Calculated properties

Task: estimate the vdW-DF3-opt2 result for AuInZr (F-43m) (ε$_{biax}$ = -2.25% in the (111) plane).
Answer: total energy per atom referenced to zero strain 15.79 meV per atom and avg. in-plane stress (+ = tension) -5.075 GPa

Q: What does PBEsol give for CGe$_{2}$Si$_{5}$ (I-42m) (+1.5% [110]/[001] shear strain)?
A: The total energy per atom referenced to zero strain is 1.083 meV per atom and the τ is 1.315 GPa.